DFT results

## Er2RhSi3 (P63/mmc), (10-12) surface
DFT (r2SCAN) results
work function: 3.38 eV

## Mg2Sn7Te10 (P4/mmm), (001) surface
r2SCAN+rVV10 results
surface energy: 0.28 J/m2

## Sc2Ni2In (Immm)
DFT (r2SCAN) results
net magnetic moment: 0.00 μB/atom

## V3WRe5Al (I4/mmm)
DFT (LDA) results
shear modulus: 143 GPa
Young's modulus: 372 GPa